## tetragonal perovskite SZO
r²SCAN results
remark: doubtful: two programs disagree under PBEsol
formation energy: -3.59 eV per atom
measured: SrZrO3 (Pnma): formation enthalpy -1767.3 kJ/mol (298 K)

## tetragonal As2In3P (I-4m2)
PET-MAD-S 1.6 (machine-learned potential) results
formation energy: -0.37 eV per atom